| formula | space group | case | method | remark | result |
|---|---|---|---|---|---|
| CsKHfO3 | Cmcm | - | DFT (r2SCAN) | - | Hf–O nearest-neighbor distance 1.91 Å; K–O nearest-neighbor distance 2.64 Å; Cs–O nearest-neighbor distance 3.05 Å |
| TaCa₂Na₃O₆ | Fddd, #70 | at T = 300 K | DFT (r2SCAN) | - | median heat-carrier MFP 44 nm; median group velocity of heat-carrying phonons 3.5 km s⁻¹; median lifetime of the phonons responsible for heat conduction 12 ps |
| ZrPtGe | F-43m | - | DFT (r2SCAN) | - | elastic constant C11 225 GPa; elastic constant C12 124 GPa; elastic constant C44 80.4 GPa |
| VCrIn₂O₆ | R3, #146 | - | r2SCAN+U | - | average on-site harmonic force constant for indium 258 N/m; average on-site harmonic force constant for chromium 340 N/m; average on-site harmonic force constant for vanadium 293 N/m; average on-site harmonic force constant for oxygen 200 N/m |
| CrAlIn₂O₆ | R3, #146 | at T = 300 K | r2SCAN+U | - | κL 13 W/(m·K); monoisotopic lattice thermal conductivity 13 W/(m·K); polycrystalline lattice thermal conductivity (100 nm grain size) 6.3 W/(m·K); lattice thermal diffusivity 4.5 mm²/s; isochoric heat capacity Cv 2.90 MJ/(m³ K); heat-capacity-weighted anharmonic phonon linewidth as a percentage of frequency 1.4 |
| K₂LiN₃H₆ | P4₂/m, #84 | - | DFT (r2SCAN) | - | K RMS displacement per axis at 0 K 0.067 Å; Li RMS displacement per axis at 0 K 0.091 Å; N RMS displacement per axis at 0 K 0.082 Å; H RMS displacement per axis at 0 K 0.174 Å |
| MgCd4Se5 | I-4 | holes | HSE06 + SOC | - | thermoelectric power at room temperature and a carrier density of 1e+18 cm⁻³ 523 uV/K; thermoelectric power at room temperature and a carrier density of 1e+19 cm⁻³ 326 uV/K; thermoelectric power at room temperature and a carrier density of 1e+20 cm⁻³ 148 uV/K; thermoelectric power at room temperature and a carrier density of 1e+21 cm⁻³ 49 uV/K |
| VMg₆O₈ | Fm-3m, #225 | - | r2SCAN+U and HSE06 | - | static εr 11 |
| MgCaS₂ | R-3m, #166 | p-type carriers | r2SCAN + SOC | - | thermoelectric power at 900 K and a carrier density of 1e+18 cm⁻³ 708 uV/K; thermoelectric power at 900 K and a carrier density of 1e+19 cm⁻³ 511 uV/K; thermoelectric power at 900 K and a carrier density of 1e+20 cm⁻³ 321 uV/K; thermoelectric power at 900 K and a carrier density of 1e+21 cm⁻³ 161 uV/K |
| Ga₂MgTe₂Se₂ | P1, #1 | at T = 300 K | r2SCAN+rVV10 | - | cubic force at classical thermal amplitudes (% of harmonic) 19; Γ_4ph as a percentage of Γ_total for heat-carrying phonons 8; coherences' conductivity κC as a percentage of total lattice thermal conductivity 1 |
| LaMoP₂O₈ | P-3m1, #164 | - | r2SCAN+U | has imaginary modes; without LO-TO splitting | maximum zone-center phonon frequency (no LO-TO splitting) 1139 cm-1 |
| arsenopyrite-type RuSbTe | P2₁/c, #14 | p-type carriers | HSE06 + SOC | - | thermoelectric power at 600 K and a carrier density of 1e+18 cm⁻³ 618 uV/K; thermoelectric power at 600 K and a carrier density of 1e+19 cm⁻³ 421 uV/K; thermoelectric power at 600 K and a carrier density of 1e+20 cm⁻³ 238 uV/K; thermoelectric power at 600 K and a carrier density of 1e+21 cm⁻³ 113 uV/K |
| CdSiAsP | Cc, #9 | - | DFT (r2SCAN) | - | rms vibrational amplitude of Cd in the a direction at 298 K 0.112 Å; root mean square displacement (RMSD) of Cd along the crystallographic b axis at 298 K 0.113 Å; √⟨u_c²⟩ of Cd at 298 K 0.120 Å; rms vibrational amplitude of Si in the a direction at 298 K 0.086 Å; root mean square displacement (RMSD) of Si along the crystallographic b axis at 298 K 0.086 Å; √⟨u_c²⟩ of Si at 298 K 0.085 Å |
| Ca₅Ge₃O₁₁ | P-1, #2 | - | DFT (r2SCAN) | - | Ge–O nearest-neighbor distance 1.72 Å; Ca–O nearest-neighbor distance 2.24 Å |
| Ag₂Mg₅La | Immm, #71 | - | DFT (r2SCAN) | - | ħΩ_p 5.1 eV; Fermi-surface rms of the electron group velocity 0.64 ×10⁶ m/s; N_↑(EF) + N_↓(EF) 0.57 per eV per atom; λ 0.38; electron–phonon transport coupling constant λtr 0.39; λtr-weighted median phonon energy 10 meV |
| CrSO₄F | P-1, #2 | at T = 600 K | r2SCAN+U | - | phonon thermal conductivity along the a axis 2.8 W/(m·K); lattice thermal conductivity along [010] 2.3 W/(m·K); lattice thermal conductivity along the c axis 2.6 W/(m·K) |